Computed values

## (0 0 1)-oriented tetragonal Ti₂Co surface (I4/mmm), thickness t = 9.5 Å
BLYP results
density of states within about 0.2 eV of the Fermi energy: 1.407 states/eV per atom
maximum local spin moment: 0.009 μB

## (1 0 0)-oriented orthorhombic Y₂Ge₅ surface (Pmmn), thickness t = 9.7 Å
r²SCAN+rVV10 results
density of states within about 0.2 eV of the Fermi energy: 0.434 states/eV per atom

## (1 0 1)-oriented tetragonal NiAu₂Zn₃ surface (P4/mmm), thickness t = 8.6 Å
WC results
density of states within about 0.2 eV of the Fermi energy: 0.320 states/eV per atom

## (0 1 0)-oriented orthorhombic Ir₂Si surface (Pnma), thickness t = 8.0 Å
PBEsol results
density of states within about 0.2 eV of the Fermi energy: 0.826 states/eV per atom

## (1 0 0)-oriented tetragonal ditantalum silicide surface (I4/mcm), thickness t = 6.1 Å
PBEsol results
density of states within about 0.2 eV of the Fermi energy: 1.423 states/eV per atom

## tetragonal LaYAuZn (P4mm)
SCAN+rVV10 results
density of states within about 0.2 eV of the Fermi energy: 0.738 states/eV per atom
mean Fermi speed: 3.692 10⁵ m/s

## (0 0 1)-oriented monoclinic Hf₃CoGa₃ surface (C2/m), thickness t = 12.4 Å
r2SCAN results
density of states within about 0.2 eV of the Fermi energy: 0.727 states/eV per atom

## ScPtSn, (101̄0)-oriented film, ca. 8 Å thick
HSE06 results
density of states within about 0.2 eV of the Fermi energy: 0.552 states/eV per atom

## trigonal PtPdTe₃Se (P3m1)
LDA results
density of states within about 0.2 eV of the Fermi energy: 0.493 states/eV per atom

## MnIr₂Al₄, (0001)-oriented film, around 13 Å in thickness, indices relative to the ordered structure's axes, outermost Al exchanged for Sn
HSE06 results
density of states within about 0.2 eV of the Fermi energy: 0.320 states/eV per atom
spin polarisation near the Fermi level: -6.38 %
maximum local spin moment: 3.929 μB

## (0 0 1)-oriented orthorhombic BaMgAg surface (Pnma), thickness t = 9.0 Å
rev-vdW-DF2 results
remark: doubtful
density of states within about 0.2 eV of the Fermi energy: 0.737 states/eV per atom

## (1 1 0)-oriented tetragonal FePt₅ surface (P4/mmm), thickness t = 5.8 Å
HSE06 results
density of states within about 0.2 eV of the Fermi energy: 0.524 states/eV per atom
spin polarisation near the Fermi level: -18.52 %
maximum local spin moment: 3.733 μB

## WMoPt4, (110) film, about 8 Å thick, with Ti for the outermost Mo
HSE06 results
density of states within about 0.2 eV of the Fermi energy: 0.552 states/eV per atom

## YPt₂Sn, (101̄0)-oriented film, ca. 12 Å thick
HSE06 results
density of states within about 0.2 eV of the Fermi energy: 0.338 states/eV per atom

## (1 0 0)-oriented orthorhombic HfCoGe surface (Pnma), thickness t = 6.4 Å
HSE06 results
density of states within about 0.2 eV of the Fermi energy: 0.391 states/eV per atom

## CaMgSb (I4/mmm), (100) surface, 8.8 Å film
r²SCAN+SOC results
density of states within about 0.2 eV of the Fermi energy: 0.336 states/eV per atom

## orthorhombic NbCoTe₂ (Cmce), 2D sheet, 1 layer thick
rVV10 results
density of states within about 0.2 eV of the Fermi energy: 0.873 states/eV per atom

## (0 1 0)-oriented monoclinic Sc₆Se₅S surface (C2/m), thickness t = 17.1 Å
HSE06 results
density of states within about 0.2 eV of the Fermi energy: 0.141 states/eV per atom

## tetragonal TiTe₄ (P4/mcc)
r²SCAN+SOC results
density of states within about 0.2 eV of the Fermi energy: 0.287 states/eV per atom

## cubic LaScGa₂ (Fm3̄m)
PBEsol results
density of states within about 0.2 eV of the Fermi energy: 0.520 states/eV per atom
mean Fermi speed: 4.369 10⁵ m/s
G_VRH: 39.81 GPa
Young's modulus (Voigt–Reuss–Hill average): 100.3 GPa
elastic stiffness coefficient c11: 95.96 GPa
elastic stiffness coefficient c12: 56.52 GPa

## (0 0 1)-oriented orthorhombic HfRhAs surface (Pnma), thickness t = 11.3 Å
AM05 results
density of states within about 0.2 eV of the Fermi energy: 0.391 states/eV per atom

## (0 1 0)-oriented orthorhombic Ca₆AgGa₅ surface (Cmmm), thickness t = 15.3 Å
PBEsol results
remark: doubtful: the cells may differ in a second way, such as a distortion that only some of them made, so their differences needn't come from the stated change
density of states within about 0.2 eV of the Fermi energy: 0.502 states/eV per atom

## HfWO4, (100) film, about 10 Å thick ({110} on the underlying tetragonal axes), with Se for the outermost O
r2SCAN results
density of states within about 0.2 eV of the Fermi energy: 0.520 states/eV per atom

## (0 0 1)-oriented orthorhombic Pd₆CuAl₂ surface (Fmmm), thickness t = 18.2 Å
HSE03 results
density of states within about 0.2 eV of the Fermi energy: 0.229 states/eV per atom

## Au₂Ag₁₂In₅, (100)-oriented film, ~13 Å thick, indexed on the ordered crystal's axes
HSE06 results
density of states within about 0.2 eV of the Fermi energy: 0.300 states/eV per atom

## monoclinic HfTaSnSe₆ (Cm), 2D sheet, 1 layer thick
HSE06+D3(BJ) results
density of states within about 0.2 eV of the Fermi energy: 0.186 states/eV per atom

## (0 0 1)-oriented orthorhombic Ti₂ZnO surface (Cmcm), thickness t = 4.1 Å
HSE06 results
density of states within about 0.2 eV of the Fermi energy: 0.657 states/eV per atom

## CaMgAu2 (R-3m), (11-20) surface, 4.7 Å film
LDA results
density of states within about 0.2 eV of the Fermi energy: 0.450 states/eV per atom

## (0 0 1)-oriented monoclinic Mn₃Co₂ surface (C2/c), thickness t = 8.7 Å
optPBE-vdW results
remark: doubtful
density of states within about 0.2 eV of the Fermi energy: 1.371 states/eV per atom
spin polarisation near the Fermi level: -4.91 %
maximum local spin moment: 3.204 μB

## Sr2Pd4P3 (I-4m2)
HISS results
density of states within about 0.2 eV of the Fermi energy: 0.280 states/eV per atom

## monoclinic Nb₂IrS₆ (C2/m), 2D sheet, 1 layer thick
r²SCAN+D3(BJ) results
density of states within about 0.2 eV of the Fermi energy: 0.150 states/eV per atom

## MgLa2 (P4/mmm), (110) surface, 10.6 Å film
HSEsol results
density of states within about 0.2 eV of the Fermi energy: 1.040 states/eV per atom